r2SCAN on HSE06 geometries run on rutile TiO2 (P42/mnm), Re on Ti's site, charge 0, spin 3/2, about D2h symmetry, nucleus: Ti with 6 O at 1.93 to 1.99 Å, 3.58 Å from the atom with the most spin, mean of 4 alike (remark: hardly checked against measurements for such a metal; the orbital term is left out, and may be large; in a test radical the isotropic part was over 25% off the all-electron value) finished: dipolar hyperfine constant T for ⁴⁷Ti (A∥ = a_iso + 2T) = -0.23 MHz